Simulation summary

YAlS₃ (space group Imma)
functional: DFT (PBEsol)
mh* (harmonic average over directions): 0.592 mₑ

zirconium germanate (space group Pmn2₁), biaxial ε∥ = +1.5%, (100) plane
functional: AM05
mh* (harmonic average over directions): 1.859 mₑ

SnSi₆C₇ (space group R3m)
functional: DFT (PBE)
mh* (harmonic average over directions): 0.619 mₑ

Bi₂In₂SeTe₅, freestanding sheet
functional: DFT (PBE)
mh* (harmonic average over directions): 0.244 mₑ

LiZnPSe₄ (space group I4̄), at the lattice parameters of LiZnPS₄
functional: DFT (PBEsol)
mh* (harmonic average over directions): 0.510 mₑ

HfZrSi₂O₈ (space group P2)
functional: TPSS
mh* (harmonic average over directions): 1.421 mₑ

lanthanum scandate (space group P3m1)
functional: WC
mh* (harmonic average over directions): 1.964 mₑ

AgYOS (space group Pmm2)
functional: DFT (PBE)
mh* (harmonic average over directions): 1.086 mₑ

tungsten triselenide (space group P4̄2₁m)
functional: DFT (PBE)
mh* (harmonic average over directions): 1.466 mₑ

h-BN (space group P63/mmc)
functional: TPSS
remark: doubtful
mh* (harmonic average over directions): 0.980 mₑ

SnSi₅Ge₆ (space group Pm), under uniaxial strain of +1.6% in the [100] direction
functional: GLLB-SC
mh* (harmonic average over directions): 0.138 mₑ

15R-zinc sulfide (space group R3m), biaxial ε∥ = -1%, (0001) plane
functional: DFT (PBE)
mh* (harmonic average over directions): 0.422 mₑ
strain-induced change in total energy: 2.087 meV per atom
average in-plane stress (tensile positive): -1.494 GPa
observed: unstrained ZnS (wurtzite, P63mc): hole mass 0.6 m_e

InGa₃N₄ (space group P6̄m2), at the lattice parameters of InAl₃N₄
functional: DFT (r2SCAN)
mh* (harmonic average over directions): 0.609 mₑ

GaBN₂ (space group P6̄2m), at a pressure of 1 GPa
functional: DFT (LDA)
mh* (harmonic average over directions): 1.088 mₑ

SnGe₆SeTe₆ (space group Cm), [100] axis strained by +4.5%, remaining dimensions unchanged
functional: DFT (PBEsol)
mh* (harmonic average over directions): 0.230 mₑ

Zr₃Sn₃N₈ (space group R3̄m)
functional: DFT (PBE)
remark: doubtful
mh* (harmonic average over directions): 0.993 mₑ

Rb₄GaVF₁₂ (space group P3̄m1), under uniaxial strain of -1.5% in the [0001] direction
functional: DFT (PBEsol)
remark: doubtful
mh* (harmonic average over directions): 6.403 mₑ

m-zirconia
functional: DFT (PBE)
remark: doubtful
mh* (harmonic average over directions): 2.551 mₑ

AlSiGeNbO₈ (space group I4̄m2)
functional: DFT (LDA)
mh* (harmonic average over directions): 2.265 mₑ
isotropic shear modulus μ (Hill approximation): 73.39 GPa
VRH Young's modulus: 199.7 GPa
elastic stiffness constant C11: 361.3 GPa
elastic stiffness constant C12: 149.6 GPa

LiAgP₂S₆ (space group C2), biaxial ε∥ = -0.5%, (010) plane
functional: DFT (PBEsol)
remark: doubtful
mh* (harmonic average over directions): 0.958 mₑ

AgAl₅Se₈ (space group F4̄3m), biaxial ε∥ = -1.5%, (001) plane
functional: DFT (PBE)
mh* (harmonic average over directions): 0.707 mₑ
strain-induced change in total energy: 1.557 meV per atom
average in-plane stress (tensile positive): -0.748 GPa

K5RbS6 (space group Amm2)
functional: DFT (PBE)
mh* (harmonic average over directions): 2.149 mₑ

CdHgZn₃S₅ (space group R3m), biaxial ε∥ = -1.6%, (0001) plane
functional: DFT (r2SCAN)
mh* (harmonic average over directions): 0.445 mₑ
strain-induced change in total energy: 4.395 meV per atom
average in-plane stress (tensile positive): -1.954 GPa

CsReS4 (space group I41/amd)
functional: DFT (PBEsol)
mh* (harmonic average over directions): 0.856 mₑ